Task: estimate the HSE06 hybrid DFT result for orthorhombic Cs₂TeOF₄ in No. 63.
Answer: computed widest gap in the density of states around EF 6.665 eV and computed HOMO-LUMO energy gap ΔEHL 6.665 eV

As measured, SiO2 (amorphous) has an electron affinity of 0.9 eV (298 K).
Q: What does DFT-LDA give for the (10-10) surface of SiO2 in R32 (4.6 Å film)?
A: The CBM depth below vacuum is 3.9 eV.